{"compound": "HfSiO4", "space_group": "I41/amd", "system": "Sb on Hf's site, net spin 1 μB at charge 0 and 0 μB at charge -1", "method": "HISS", "remark": "one charge is never the lowest (negative U); such barriers missed their lab check, and real ones can be far lower", "height of the crossing point above the initial-state minimum in the configuration coordinate diagram, electron capture at q = 0 [eV]": 1.64, "Marcus barrier for electron capture in charge state 0 [eV]": 1.88, "classical hole capture barrier at charge -1 from the configuration coordinate diagram [eV]": 1.63, "nonradiative hole capture barrier in the Marcus approximation, charge state -1 before capture [eV]": 1.16}
{"compound": "alpha-quartz SiO2", "space_group": "P3221", "system": "P on Si's site next to Sn on Si's site, net spin 0 μB at charge +1 and 1 μB at charge 0", "method": "HSE06", "remark": "one vibration describes it poorly; such barriers missed their lab check, and real ones can be far lower", "classical hole capture barrier at charge 0 from the configuration coordinate diagram [eV]": 1.80, "nonradiative hole capture barrier in the Marcus approximation, charge state 0 before capture [eV]": 1.17}
{"compound": "β-Ga2O3", "space_group": "C2/m", "system": "substitutional iridium impurity at the gallium site (IrGa), on the Ga site with 6 O neighbours at a mean 2.00 Å, net spin 2 μB at charge +2 and 1 μB at charge +1", "method": "HISS", "remark": "the host also self-traps holes; such barriers missed their lab check, and real ones can be far lower", "classical hole capture barrier at charge +1 from the configuration coordinate diagram [eV]": 0.10, "nonradiative hole capture barrier in the Marcus approximation, charge state +1 before capture [eV]": 0.09}
{"compound": "rutile TiO2", "space_group": "P42/mnm", "system": "Hg on Ti's site, net spin 0 μB at charge 0 and 1 μB at charge -1, in a metastable form at charge 0", "method": "HSE06", "remark": "one charge is never the lowest (negative U); depends on the cell's size; such barriers missed their lab check, and real ones can be far lower", "height of the crossing point above the initial-state minimum in the configuration coordinate diagram, electron capture at q = 0 [eV]": 0.55, "Marcus barrier for electron capture in charge state 0 [eV]": 0.69}
{"compound": "4H-SiC", "system": "defect pair of a silicon-on-carbon antisite and a carbon vacancy (SiC–VC), on the hexagonal site of C and the quasi-cubic site of C, net spin 1 μB at charge +1 and 0 μB at charge 0, in a metastable form at charge +1", "method": "HSE06", "remark": "from an extrapolated curve; such barriers missed their lab check, and real ones can be far lower", "classical hole capture barrier at charge 0 from the configuration coordinate diagram [eV]": 0.42}
{"compound": "w-AlN", "system": "substitutional palladium impurity at the aluminum site (PdAl), net spin 2 μB at charge +1 and 3 μB at charge 0", "method": "HSE06", "remark": "such barriers missed their lab check, and real ones can be far lower", "classical hole capture barrier at charge 0 from the configuration coordinate diagram [eV]": 0.13, "nonradiative hole capture barrier in the Marcus approximation, charge state 0 before capture [eV]": 0.09}
{"compound": "ordered Hf0.5Zr0.5O2", "space_group": "Pc", "system": "defect pair of a substitutional aluminum impurity at the zirconium site and an interstitial hydrogen atom (Al_{Zr}–H_{i}), net spin 1 μB at charge +1 and 0 μB at charge 0", "method": "DD-r2SCAN", "remark": "the same atoms are lower as another defect; the host also self-traps holes; from an extrapolated curve; such barriers missed their lab check, and real ones can be far lower", "classical hole capture barrier at charge 0 from the configuration coordinate diagram [eV]": 0.04, "nonradiative hole capture barrier in the Marcus approximation, charge state 0 before capture [eV]": 0.04}
{"compound": "baddeleyite (ZrO2)", "system": "substitutional beryllium impurity at the zirconium site (BeZr), net spin 0 μB at charge 0 and 1 μB at charge -1, in a metastable form at charge 0", "method": "r2SCAN", "remark": "it has rearranged away from the named sites; the same atoms are lower as another defect; one charge is never the lowest (negative U); the host also self-traps holes; from an extrapolated curve; such barriers missed their lab check, and real ones can be far lower", "classical hole capture barrier at charge -1 from the configuration coordinate diagram [eV]": 0.55}